Calculated properties

formula; system; functional; remark; quadrupole coupling C_Q of ⁶⁷Zn [MHz]
a-InGaZnO4 (low density, 5.24 g/cc); "Zn atom (bonded to 4 O and 1 H; to 4 O without the defect; 1.81 Å from the defect) at interstitial H (charge -1; as H on metal; nearest metals Zn at 1.7 Å, Zn at 1.8 Å, In at 3.1 Å, In at 3.4 Å and Zn at 3.7 Å)"; LAK on r2SCAN geometries; "such values missed their lab check; a learned potential made the glass; the structure isn't a minimum in HSE06; usually not the lowest form at this charge; includes a lasting rearrangement of the glass"; -15.8